DFT results

HSE06 gives Mg on Hf's site next to Y on Hf's site in monoclinic HfO2 (P21/c) (remark: the host may rearrange around Mg_Hf–Y_Hf(+2); the host may rearrange around Mg_Hf–Y_Hf(+1)) a (2+/+) level relative to the valence band maximum of 0.16 eV and a (2+/+) level's depth below the conduction band minimum of 5.53 eV.
HSE06 on a learned potential's paths gives diffusion of interstitial aluminum in InAl3As4 (P-43m) (ion charge: 3, path: the easiest) an activation energy for migration of 1.44 eV.
r2SCAN with HSE06 band edges gives the point defect Li_{i} in RhF3 (R-3c) (remark: further charges may be stable) a 300 K emission peak width (FWHM) for capture of a VBM hole by the 0 charge state of 0.34 eV.
r2SCAN with HSE06 band edges predicts that the point defect F_{S} in cubic Na2S has a ZPL (h⁺ capture at q = 0) of 2.93 eV, a reorganization energy for hole capture by the q = 0 defect of 0.76 eV, an average phonon energy for hole capture in charge state 0 of 26 meV, a S (Huang–Rhys, lower bound) for h⁺ capture at q = 0 of 28.9, a classical activation energy for non-radiative capture of a hole by the defect with charge 0 of 1.54 eV and a peak emission energy E_em for hole capture at charge 0 (if radiative) of 2.17 eV.
DD-RSH-CAM gives the point defect Ir_{Zn} in ZnInGaO4 (R3m) (remark: further charges may be stable) a full width at half maximum of the emission band at room temperature for electron capture at charge +3 of 0.78 eV.
r2SCAN gives MnTaV2O8(110) (Cmmm) (outermost layer 2 O, subsurface MnTa) a work function of 6.28 eV.
r2SCAN with HSE06 band edges predicts that the point defect Ga_{Ge} in Ge(SeO3)2 (Pa-3) has a zero-phonon line energy E_ZPL for capture of an electron by the defect with charge 0 of 3.93 eV, a Franck–Condon shift for electron capture at charge 0 of 1.03 eV, a mean phonon energy ħω for electron capture at q = 0 of 62 meV, a lower bound to the Huang-Rhys S factor for electron capture at a centre in charge state 0 of 16.7, a classical electron capture barrier ΔE_b (initial charge 0) of 2.04 eV and a luminescence band maximum for radiative capture of an electron by the defect with charge 0 of 2.90 eV.
r2SCAN gives colusite Cu13Ge3MoS16(100) (outermost layer Cu5Ge (out of Cu7Ge), subsurface 8 S, Cu6Ge2Mo, 8 S, Cu7Ge and 8 S) a work function of 4.50 eV.
r2SCAN predicts that Sr3MoO6(010) (P2_1/c) (outermost layer O, subsurface O and SrO, from the bulk band edges) has an ionization potential of 5.98 eV.
HSE06 gives PaO2Br (Cmcm) a theoretical monolayer bandgap E_g of 4.05 eV.
r2SCAN with HSE06 band edges gives the point defect V_{Ag} in Ag3AsS4 (I-42m) (2a position (0, 0, 0), optimal growth conditions for forming this defect) a formation energy in the 0 charge state with the Fermi level at the valence band maximum of 1.10 eV and a formation energy in the -1 charge state with the Fermi level at the valence band maximum of 1.19 eV.
r2SCAN predicts that CeZnIn(10-10) (P6_3/mmc) (outermost layer ZnIn, subsurface 2 Ce) has a work function of 4.47 eV.
r2SCAN+rVV10 gives CdSn2O2Br2 (C2/m) a χ (monolayer) of 3.28 eV, an overall nucleus-to-nucleus thickness of the 2D sheet of 3.99 Å, a center-to-center distance between adjacent layers in the bulk of 6.71 Å and a shortest interlayer contact of 3.92 Å.
r2SCAN gives CuGeO3(10-11) (R-3) (outermost layer Cu, subsurface 2 O) an onset of empty surface states below the bulk CB edge of 0.56 eV and a direction-averaged surface stress (tensile positive) of 0.3 N/m.
r2SCAN with HSE06 band edges gives the point defect Li_{Mg} in MgGa4O7 (C2/c) (remark: further charges may be stable) a full width at half maximum of the emission band at room temperature for electron capture at charge 0 of 0.69 eV.
r2SCAN gives the (211) surface of La3Bi5O12 (I-43m) (ending in 2 La over Bi2O4, from the bulk band edges) an electron affinity of 2.14 eV.